monoclinic In2Rb2S3Se (space group Pm)
functional: DFT-PBEsol
enthalpy of mixing ΔH_mix from the R-3m end members RbInS2 and RbInSe2: 6.752 meV/atom